Simulation summary

* Sc4Se3S (Pm-3m): revTPSS (remark: doubtful: the k-mesh, or the interpolation on it, may be too coarse) density of states within about 0.2 eV of the Fermi energy 0.551 states/eV per atom
* ZrY₂N₃ (P-3m1, No. 164), external pressure of 16 GPa: HSE06 density of states within about 0.2 eV of the Fermi energy 0.152 states/eV per atom
* RhSn2 (I4/mcm), -1% biaxial strain in the (001) plane: AM05 density of states within about 0.2 eV of the Fermi energy 0.398 states/eV per atom, strain-induced change in total energy 3.100 meV per atom, mean in-plane normal stress in the tension-positive convention -2.505 GPa
* C40 TiSi₂: HISS density of states within about 0.2 eV of the Fermi energy 0.293 states/eV per atom
* CuLuGe (P6₃/mmc, No. 194): BEEF-vdW density of states within about 0.2 eV of the Fermi energy 0.260 states/eV per atom
* Co₅Rh₄Ru (P4/mmm, No. 123): PBEsol (remark: doubtful: it relaxed to a cell whose proportions differ from the given one's by over 8%) density of states within about 0.2 eV of the Fermi energy 1.697 states/eV per atom, spin polarisation of the electronic states near the Fermi level -42.14 %, elastic tensor component C11 154.3 GPa, elastic tensor component C12 346.4 GPa, elastic tensor component C13 191.7 GPa, elastic tensor component C33 283.8 GPa
* TaSc₂Mg (Cmmm, No. 65): r2SCAN+SOC density of states within about 0.2 eV of the Fermi energy 1.027 states/eV per atom, average Fermi velocity 2.490 10⁵ m/s
* GaV₄SiC₂ (P-6m2, No. 187): PBEsol density of states within about 0.2 eV of the Fermi energy 0.491 states/eV per atom, arithmetic mean of the Voigt and Reuss shear moduli 134.7 GPa, aggregate Young's modulus Y (VRH) 331.6 GPa, elastic tensor component C11 353.6 GPa, elastic tensor component C12 97.38 GPa, elastic tensor component C13 152.0 GPa
* Fe6ZnSi (P4/mmm): PBEsol+SOC density of states within about 0.2 eV of the Fermi energy 0.828 states/eV per atom, maximum site-projected spin moment 2.413 μB, largest single-atom μ_orb (magnitude) 0.063 μB
* NbPd2 (Immm), -2% biaxial strain in the (100) plane: HSE06 density of states within about 0.2 eV of the Fermi energy 0.470 states/eV per atom, average Fermi velocity 6.423 10⁵ m/s, strain-induced change in total energy 12.31 meV per atom, mean in-plane normal stress in the tension-positive convention -6.610 GPa
* Ru₆MoTi (P4/mmm, No. 123): PBEsol density of states within about 0.2 eV of the Fermi energy 1.157 states/eV per atom, arithmetic mean of the Voigt and Reuss shear moduli 140.3 GPa, aggregate Young's modulus Y (VRH) 363.6 GPa, elastic tensor component C11 424.8 GPa, elastic tensor component C12 235.2 GPa, elastic tensor component C13 233.5 GPa
* Mo₄TiNb (Cmm2, No. 35): optB88-vdW density of states within about 0.2 eV of the Fermi energy 0.846 states/eV per atom
* Au₅MgSr (I-4m2, No. 119): r2SCAN+D4 density of states within about 0.2 eV of the Fermi energy 0.346 states/eV per atom
* TaNbGe (Fmmm): vdW-DF-C09 density of states within about 0.2 eV of the Fermi energy 0.648 states/eV per atom
* Rh₃PtSr₂ (R-3m, No. 166): OFR2 density of states within about 0.2 eV of the Fermi energy 0.885 states/eV per atom
* Co₂LiSi (Fm-3m, No. 225): r2SCAN density of states within about 0.2 eV of the Fermi energy 0.388 states/eV per atom, average Fermi velocity 5.390 10⁵ m/s
* Al₃RhLa₃Ge₂ (P-62m, No. 189): WC density of states within about 0.2 eV of the Fermi energy 0.383 states/eV per atom
* PtRu (P4/mmm, No. 123), applied [100]–[001] shear of +6.75%: rSCAN density of states within about 0.2 eV of the Fermi energy 1.376 states/eV per atom, average Fermi velocity 4.846 10⁵ m/s
* D03 GaFe₃ (Fm-3m, No. 225), external pressure of 6 GPa: HSE06 density of states within about 0.2 eV of the Fermi energy 0.454 states/eV per atom, spin polarisation of the electronic states near the Fermi level -51.87 %, maximum site-projected spin moment 3.125 μB; vs measured: GaFe3 (Fm-3m) at ambient pressure: ordered moment 2.18 μB (for Fe, 298 K, site D)
* AuSbSn (F-43m, No. 216): N12 (remark: doubtful) density of states within about 0.2 eV of the Fermi energy 0.348 states/eV per atom
* Sn2CuIn (P4/mmm): LDA density of states within about 0.2 eV of the Fermi energy 0.406 states/eV per atom
* ordered PbSi₀.₂₅Ge₀.₇₅ (P3m1, No. 156): r2SCAN+D3(BJ) density of states within about 0.2 eV of the Fermi energy 0.138 states/eV per atom
* Ge₂Si₃C₃ (P3m1, No. 156): AM05 density of states within about 0.2 eV of the Fermi energy 0.250 states/eV per atom
* Al₆CuIr (P4/mmm, No. 123): M06-SX density of states within about 0.2 eV of the Fermi energy 0.244 states/eV per atom
* Al₂CuNi (R3m, No. 160): HSE12s+SOC density of states within about 0.2 eV of the Fermi energy 0.247 states/eV per atom, average Fermi velocity 8.003 10⁵ m/s
* InZnY₂ (P4/mmm, No. 123), +2.4% uniaxial strain parallel to [001]: vdW-DF-cx density of states within about 0.2 eV of the Fermi energy 0.738 states/eV per atom, average Fermi velocity 3.168 10⁵ m/s, strain-induced change in total energy 2.237 meV per atom, σ_uniaxial (tensile > 0) 1.107 GPa
* MoTiSe₃Te (P3m1, No. 156): revTPSS density of states within about 0.2 eV of the Fermi energy 0.355 states/eV per atom
* InMo₃ (P4/mmm, No. 123): PBEsol density of states within about 0.2 eV of the Fermi energy 0.658 states/eV per atom, average Fermi velocity 3.306 10⁵ m/s, arithmetic mean of the Voigt and Reuss shear moduli 76.08 GPa, aggregate Young's modulus Y (VRH) 200.7 GPa, elastic tensor component C11 260.2 GPa, elastic tensor component C12 168.9 GPa
* Ir₃ScB₂ (P6/mmm, No. 191): OFR2 density of states within about 0.2 eV of the Fermi energy 0.326 states/eV per atom
* CuPO₂ (I-42d, No. 122): MS0 density of states within about 0.2 eV of the Fermi energy 0.360 states/eV per atom
* PtV (P4/mmm, No. 123), -1% equibiaxial strain in (001): PBEsol density of states within about 0.2 eV of the Fermi energy 0.666 states/eV per atom, average Fermi velocity 4.809 10⁵ m/s, strain-induced change in total energy 4.782 meV per atom, mean in-plane normal stress in the tension-positive convention -5.725 GPa
* Ga₂Mn₂La (I4/mmm, No. 139): revTPSS (remark: not the ground state) density of states within about 0.2 eV of the Fermi energy 0.854 states/eV per atom, spin polarisation of the electronic states near the Fermi level -9.82 %, maximum site-projected spin moment 3.681 μB